{"formula": "NiSnGe", "sg": "F-43m", "xc": "HISS", "highest zone-centre vibration of the computed cell [cm⁻¹]": 217.6, "energy of mixing from NiSn2 and NiGe2 in the Fm-3m structure [meV/atom]": 34.95}
{"formula": "ordered Si0.5Ge2.5N4", "sg": "Cc", "xc": "DFT (r2SCAN)", "highest zone-centre vibration of the computed cell [cm⁻¹]": 950.2, "energy of mixing from Si3N4 and Ge3N4 in the P31c structure [meV/atom]": 0.439}